At the r2SCAN meta-GGA level, CoTiO3 (R-3) shows a formation energy per atom of -2.5 eV/atom. In the lab, CoTiO3 (R-3) shows a formation enthalpy of -1207.5 kJ/mol (trigonal, 298 K).

At the r2SCAN meta-GGA level, In2Na2SiS6 (Cc) shows a formation energy per atom of -1.0 eV/atom.